{"formula": "CeNi4B", "sg": "P6/mmm, No. 191", "xc": "HSE06", "density of states N(E) averaged over approximately E_F ± 0.4 eV [states/eV per atom]": 0.510}
{"formula": "Sc8PdCu2", "sg": "C2/m, No. 12", "xc": "r²SCAN", "density of states N(E) averaged over approximately E_F ± 0.4 eV [states/eV per atom]": 0.855}
{"formula": "Ca4Cu", "sg": "P-1, No. 2", "xc": "r²SCAN", "density of states N(E) averaged over approximately E_F ± 0.4 eV [states/eV per atom]": 0.889}
{"formula": "BaSi6", "sg": "Cmcm, No. 63", "case": "In substituting for Si (site 2 of 3), 1/36 substitution", "xc": "PBEsol", "density of states N(E) averaged over approximately E_F ± 0.4 eV [states/eV per atom]": 0.309}